Calculated properties

AuRhIn2 in P4/mmm was studied in r²SCAN, where its DOS near E<sub>F</sub> (about ±0.2 eV) equals 0.408 states/eV per atom, its mean magnitude of the group velocity on the Fermi surface equals 7.555 10⁵ m/s, its direction-averaged ω<sub>p</sub> equals 6.424 eV, its Drude plasma frequency for light polarized in the basal plane equals 6.705 eV, its Drude plasma energy ħω_p along the c axis equals 5.821 eV and its ⟨ρλ⟩ (orientational average) equals 10.42 10⁻¹⁶ Ω m².
Sc<sub>2</sub>KRbS<sub>4</sub> in P-6m2 was studied in PET-OMAD-S (machine-learned potential), where its arithmetic mean of the Voigt and Reuss shear moduli equals 31.74 GPa, its Young's modulus (Voigt–Reuss–Hill average) equals 78.96 GPa, its single-crystal elastic constant C11 equals 93.27 GPa, its single-crystal elastic constant C12 equals 30.70 GPa, its single-crystal elastic constant C13 equals 28.73 GPa and its single-crystal elastic constant C33 equals 99.65 GPa.